{"formula": "layered perovskite strontium orthotitanate", "case": "uniaxially strained by +4.5% along [110]", "xc": "PBEsol", "remark": "doubtful", "hole mass (harmonic mean over directions) [m_e]": 1.548}